{"compound": "CsAu2P", "space_group": "Cmcm", "system": "(010) surface, 14.4 Å film", "method": "GGA-PBEsol", "theoretical band-gap energy [eV]": 0.98}
{"compound": "AlCl3", "system": "Pb substituting for Al in a sheet, 1 in 8", "method": "DFT-LDA", "ionisation energy [eV]": 7.01}
{"compound": "Ba2CuZn(10-10) surface", "space_group": "P63/mmc", "system": "7.7-Å-thick slab", "method": "PET-OMat-S (machine-learned potential)", "surface energy [J/m2]": 0.42}
{"compound": "Cd2Zn3Se2Te3(0 1 0) surface", "space_group": "Cm", "system": "4.3-Å-thick slab", "method": "HSE", "theoretical band-gap energy [eV]": 2.99}
{"compound": "ordered CoAl0.75Ga1.25", "space_group": "P-43m", "method": "r²SCAN", "remark": "doubtful", "mixing energy relative to CoAl2 and CoGa2 in the Fm-3m structure [meV per atom]": -9.266}
{"compound": "Sc2Ga3AlN6(0 1 0) surface", "space_group": "Cmmm", "system": "19.2-Å-thick slab", "method": "TM", "remark": "doubtful: it includes the strain energy of another functional's geometry", "surface energy [J/m2]": 1.03}
{"compound": "FeCoSi", "space_group": "P-62m", "system": "(10-10) surface, 5.1 Å film", "method": "HISS", "magnetic moment per atom [Bohr magnetons per atom]": 1.44}
{"compound": "SrV2O6(0 0 1) surface", "space_group": "C2/c", "system": "11.2-Å-thick slab", "method": "PBEsol+U", "ionisation energy [eV]": 6.29}
{"compound": "V9Ir", "space_group": "C2/m", "method": "SevenNet-0 (machine-learned potential)", "ΔE_f [eV/atom]": -0.20}
{"compound": "AgC4N3", "space_group": "Ima2, orthorhombic", "system": "substitutional beryllium on the silver site, sublattice concentration 1/4", "method": "DD-r²SCANH", "theoretical maximum bandgap in the neighbourhood of the Fermi energy [eV]": 2.878, "theoretical energy separation between the highest filled and lowest empty states [eV]": 2.043, "total spin magnetic moment of the cell [Bohr magnetons]": 1, "maximum spin magnetic moment on a single atom [Bohr magnetons]": 0.101}
{"compound": "BaRuIrAs2(1 0 0) surface", "space_group": "I-4m2", "system": "8.2-Å-thick slab", "method": "TASK", "electron work function [eV]": 3.48}
{"compound": "Z-phase TaCrN", "method": "HISS", "theoretical band-gap energy [eV]": 0.00}
{"compound": "CaZnIn4(1 1 0) surface", "space_group": "Cmcm", "system": "8.6-Å-thick slab", "method": "HSE", "remark": "doubtful: it includes the strain energy of another functional's geometry", "surface energy [J/m2]": 0.55}
{"compound": "Ti4TaRu3Cu2", "space_group": "Cm", "system": "neutral vacant Cu site (VCu) (14-fold site), 30-atom host supercell", "method": "r²SCAN", "electronic DOS in a window of about ±0.4 eV centered on the Fermi energy [states/eV per atom]": 0.652}
{"compound": "Ce2N2Se(10-11) surface", "space_group": "P-3m1", "system": "12.1-Å-thick slab", "method": "r²SCAN", "surface energy [J/m2]": 1.29}
{"compound": "ZnWO4", "space_group": "P2/c", "system": "Cd-on-Zn substitution (CdZn), 1 in every 4 substituted", "method": "HSE", "theoretical maximum bandgap in the neighbourhood of the Fermi energy [eV]": 4.553, "theoretical energy separation between the highest filled and lowest empty states [eV]": 4.553}
{"compound": "Hf2WSi3C6", "space_group": "P3m1", "system": "Ge-on-Si substitution (GeSi) (site 2 of 3), 1 in every 9 substituted", "method": "r²SCAN", "electronic DOS in a window of about ±0.4 eV centered on the Fermi energy [states/eV per atom]": 0.190}
{"compound": "Ag3Cu3Sn2", "space_group": "P4mm", "method": "GGA-PBEsol", "electronic DOS in a window of about ±0.4 eV centered on the Fermi energy [states/eV per atom]": 0.283}
{"compound": "GaAlP2", "space_group": "P3m1", "system": "neutral Al vacancy (site 3 of 4), 48-atom cell", "method": "r²SCAN", "avg. 1NN radial relaxation around the defect (+ outward, − inward) [Å]": -0.013, "largest displacement magnitude among host-lattice atoms [Å]": 0.035}
{"compound": "CdHgZnS3(1 0 0) surface", "space_group": "P21", "system": "18.1-Å-thick slab", "method": "HISS", "conduction band minimum below the vacuum level [eV]": 4.17}
{"compound": "AuO(1 1 0) surface", "space_group": "P21/c", "system": "10.9-Å-thick slab", "method": "HSE", "theoretical lowest direct bandgap [eV]": 0.878}
{"compound": "TaRu2Fe", "space_group": "Fm-3m", "method": "vdW-DF2", "cell volume per atom [Å^3/atom]": 15.7}
{"compound": "CdZn3S3Te", "space_group": "R3m", "system": "neutral Zn interstitial, 32-atom cell", "method": "GW (G0W0 from r²SCAN)", "theoretical maximum bandgap in the neighbourhood of the Fermi energy [eV]": 2.607, "theoretical energy separation between the highest filled and lowest empty states [eV]": 2.607}
{"compound": "TaTi2SnS8", "space_group": "C2/m", "system": "neutral vacant S site (VS) (site 2 of 4), relative to the pure elements, supercell of 24 atoms", "method": "PET-MAD-S 1.6 (machine-learned potential)", "remark": "doubtful: it includes the strain energy of another functional's geometry", "ΔE_f [eV]": 2.64}